Si-terminated PtSi(011) (axes b < a < c) with 15.8 Si per nm² preadsorbed plus adsorbed atomic I, 1.58 nm² cell
functional: r2SCAN+rVV10//rev-vdW-DF2
remark: the same calculation in rev-vdW-DF2 missed its lab check on clean surfaces; the surface itself rearranges; the layer rearranges into a lower form than its reference; the search may have missed a lower arrangement of the layer
binding energy to the surface (negative if bound): -2.69 eV
adsorption energy difference from the bare surface (positive if weaker): 0.19 eV